{"compound": "NaCrTi3O8", "space_group": "Cm", "system": "element: Li", "method": "r2SCAN+U", "largest strain on filling it with Li [%]": 3.3, "mean voltage of filling it with Li [V]": 1.28, "capacity on filling it with Li [mAh/g]": 76}